1. rhombohedral scandium triiodide (ScI$_{3}$) in R-3, $\mathrm{Se_{I}}$ defect: r2SCAN+rVV10 with HSE06 band edges (+/0) CTL above the VBM 0.49 eV, (+/0) CTL below the CBM 2.55 eV, (0/−) CTL above the VBM 0.89 eV, (0/−) CTL below the CBM 2.15 eV
2. monoclinic Sr$_{2}$Ge$_{3}$O$_{8}$ in C2/m, $\mathrm{Al_{Ge}}$ defect, 4h site at (0, 0.26, 0.5): HSE (+/−) CTL above the VBM 1.28 eV, (+/−) CTL below the CBM 3.39 eV
3. C-type yttrium(III) oxide, $\mathrm{F_{O}}$-$\mathrm{V_{Y}}$ associate: PBE0 (remark: the host may rearrange around F_O–v_Y(+2); the host may rearrange around F_O–v_Y(+1)) (2+/+) CTL above the VBM 1.09 eV
4. cubic Bi$_{12}$SnO$_{20}$ (bismuth tin oxide) in I23, $\mathrm{Zr_{Bi}}$ defect: HSE (+/−) CTL above the VBM 2.75 eV, (+/−) CTL below the CBM 0.76 eV
5. orthorhombic ZnBeTe$_{2}$ (zinc beryllium telluride) in Pmn2$_{1}$, $\mathrm{Li_{Zn}}$ defect: r2SCAN+rVV10 with HSE06 band edges (0/−) CTL above the VBM 0.06 eV, (0/−) CTL below the CBM 2.56 eV
6. rhombohedral lithium hexafluorotantalate (LiTaF$_{6}$) in R-3, $\mathrm{Li_{i}}$ defect: r2SCAN with HSE06 band edges (remark: further charges may be stable) (+/0) CTL above the VBM 7.55 eV, (+/0) CTL below the CBM 1.07 eV
7. Mg5CdO6 in C2/m, interstitial H: DD-RSH-CAM (+/−) CTL above the VBM 5.20 eV, (+/−) CTL below the CBM 1.04 eV
8. wurtzite AlN in P63mc, Y on Al's site next to a vacancy of N: HSE (remark: at or just beyond a band edge in HSE06) (2−/3−) CTL above the VBM 5.80 eV, (2−/3−) CTL below the CBM -0.20 eV
9. bixbyite indium sesquioxide, $\mathrm{N_{O}}$-$\mathrm{H_{i}}$ associate: r²SCAN (remark: N_O–H_i(+4) may not be converged) (4+/3+) CTL above the VBM 0.16 eV
10. monoclinic zirconium oxide, $\mathrm{F_{i}}$-$\mathrm{H_{i}}$ associate: PBE0 (remark: F_i–H_i can rearrange into a lower defect) (+/0) CTL above the VBM 1.32 eV, (0/2−) CTL above the VBM 4.75 eV
11. hexagonal zinc(II) oxide (ZnO) in P6$_{3}$mc, $\mathrm{V_{O}}$ defect, 2b position, fractional coordinates 1/3, 2/3, 0.29: r2SCAN with HSE06 band edges (remark: further charges may be stable) (2+/0) CTL above the VBM 1.46 eV, (2+/0) CTL below the CBM 0.98 eV
12. SrZnPF in P4/nmm, Zn on Sr's site: r2SCAN with HSE06 band edges (0/−) CTL above the VBM 1.06 eV, (0/−) CTL below the CBM 0.65 eV, (−/2−) CTL above the VBM 1.39 eV, (−/2−) CTL below the CBM 0.32 eV